Computed values

According to DFT (r2SCAN), the (101) facet of Ge₂Hf [P4/nmm] has an E_vac − E_F of 4.63 eV.

According to DFT (r2SCAN), the (110) facet of AuGaMg [F4̄3m] has an E_vac − E_F of 4.02 eV.

At the DFT (r2SCAN) level, the (111) facet of RhSe₃Y₄ [Cmcm] shows an E_vac − E_F of 2.91 eV.

At the DFT (r2SCAN) level, the (011) facet of RuSbTe [Pnma] shows an E_vac − E_F of 4.68 eV.

According to DFT (r2SCAN), the (110) surface of CoCuBeSi [F-43m] has an E_vac − E_F of 4.97 eV.

According to DFT (r2SCAN), the (102) surface of YHf2Ir2 [I4/mmm] has an E_vac − E_F of 3.24 eV.

At the DFT (r2SCAN) level, the (210) facet of LaPbPd₂ [Fm3̄m] shows an E_vac − E_F of 3.20 eV.

According to DFT (r2SCAN), the (113) surface of Mn2Rh3Bi [P4/nmm] has an E_vac − E_F of 4.39 eV.

At the DFT (r2SCAN) level, the (111) surface of L12 Ni3Pt [Pm-3m] shows an E_vac − E_F of 4.91 eV.

At the DFT (r2SCAN) level, the (130) facet of HfN₆Zr₄ [Cmcm] shows an E_vac − E_F of 2.35 eV.

At the DFT (r2SCAN) level, the (110) facet of Al₂Cu₃ [I4/mmm] shows an E_vac − E_F of 4.67 eV.

At the DFT (r2SCAN) level, the (331) facet of L21 MnPd₂Sb shows an E_vac − E_F of 4.59 eV.

At the DFT (r2SCAN) level, the (101̄2) facet of C₂HfMo [P6₃/mmc] shows an E_vac − E_F of 4.57 eV.

According to DFT (r2SCAN), the (011̄2) facet of HfPd₆Y [R3̄m] has an E_vac − E_F of 4.35 eV.

At the DFT (r2SCAN) level, the (010) surface of IrCu2Zn [Cmcm] shows an E_vac − E_F of 4.93 eV.

At the DFT (r2SCAN) level, the (101̄0) facet of InLaNi [P6̄2m] (no spin) shows an E_vac − E_F of 2.76 eV.